DFT results

Calculations on Al$_2$As$_5$BGa$_2$ [P1] (P1 order with 63% unlike pairs) with DFT (r2SCAN) yield an average electron effective mass of 0.32 mₑ.

With DFT (r2SCAN), we obtain for Mg4La2AuAg [Pm] an average volume per atom of 25 Å^3/atom.

With TASK, we obtain for Al$_2$Be$_8$CoIr [P$\bar{4}$m2] (at 6 GPa) an average electron effective mass of 0.35 mₑ.

With PBEsol+D3(BJ), we obtain for C$_7$H$_9$NO$_2$S [P1] (at 2 GPa) a calculated band gap E$_g$ of 3.9 eV.